Calculated properties

r2SCAN predicts that β-Ga2O3 (space group C2/m) doped with 6.3×10²⁰ cm⁻³ Ti substituting for 1.67% of the Ga (neutral dopant in a periodic supercell, site coordinated by 6 O, undoped r2SCAN lattice parameters, without SOC) (remark: not checked against measurements; dopant states pin the Fermi level, so the carrier count is an estimate) has a band-center energy of the second-lowest Ti d level in the majority-spin conduction band, referenced to the VBM of 4.42 eV, an E_min − E_VBM of the second-lowest majority-spin Ti d level in the conduction band of 4.28 eV, a top of the second-lowest majority-spin Ti d level in the conduction band above the valence band edge of 4.54 eV, a filling of the second-lowest majority-channel Ti d resonance in the conduction band of 0.0 % and a Ti weight of the second-lowest majority-spin Ti d level in the CB of 77 %.